| Crystal | Case | Functional | Remark | Effective phonon energy (charge +1, along the +1/0 configuration coordinate) [meV] | Relaxation energy (charge 0, from the geometry of charge +1) [eV] | Huang Rhys factor (charge 0, from the geometry of charge +1) | Effective phonon energy (charge 0, along the +1/0 configuration coordinate) [meV] | Emission width at 0 K (electron capture at charge +1) [eV] |
|---|---|---|---|---|---|---|---|---|
| sinoite (disilicon dinitride oxide) | Cu dopant on a Si site, μ$_{tot}$(q = +1) = 4 μB, μ$_{tot}$(q = 0) = 3 μB | DFT (r2SCAN) | one charge would lose its carrier to a band; such values missed their lab check | 36 | 0.52 | 8.2 | 43 | 0.50 |